Within PBEsol on HSE06 geometries, the scandium–scandium complex (Sc_Mg–Sc_Mg) in rock salt MgO (charge 0, spin 1, about D2h symmetry, nucleus: Sc with 6 O at 2.17 to 2.25 Å, part of the defect and with the most spin, mean of 2 alike) (remark: not checked against measurements; the sign means little, as η is near 1) is found to have a CQ(⁴⁵Sc) of 4.97 MHz.